First-principles data

Q: What does DD-PBE0 on HSE06 geometries give for the iron-aluminum pair (Fe_Ga–Al_Ga) in GaN (gallium mononitride) (charge 0, spin 5/2, about C1 symmetry, nucleus: Ga with 4 N at 1.94 to 1.95 Å, 3.2 Å from the atom with the most spin, mean of 2 alike) (remark: the sign means little, as η is near 1)?
A: The e²qQ/h for ⁶⁹Ga is 1.67 MHz.

Task: estimate the ωB97X-D3(BJ) result for an intermediate of the gas-phase ligand exchange Co(Me-amd)2 + AlH3 → CoH(Me-amd) + AlH2(Me-amd) (quartet, with both the old and the new bonds; Me-amd: N,N'-dimethylacetamidinate).
Answer: Co-N bond length (bond that breaks during the reaction) 2.03 Å, bond order (Mayer) of the Co–N bond broken on going from reactants to products 0.53, Al-H bond length (bond that breaks during the reaction) 1.67 Å, bond order (Mayer) of the Al–H bond broken on going from reactants to products 0.67, Co-H bond distance (bond that forms during the reaction) 1.85 Å and Mayer bond order (MBO) of the Co–H bond created during the reaction 0.30